When Br₆KNa₂Rb₃ in C2/m is calculated with r2SCAN+rVV10, the 4p orbital population per Rb atom (occupied states) is 6.0, the DOS-weighted average of E − E_VBM over occupied Rb 4p states is -8.89 eV, the 3p orbital population per K atom (occupied states) is 6.0, the DOS-weighted average of E − E_VBM over occupied K 3p states is -11.35 eV, the 4p orbital population per Br atom (occupied states) is 5.8 and the DOS-weighted average of E − E_VBM over occupied Br 4p states is -0.57 eV. We ran r2SCAN+rVV10 on S₂SnSr in P4/mmm and found that its density of states at the Fermi level with spin-orbit coupling is 0.001 per eV per atom.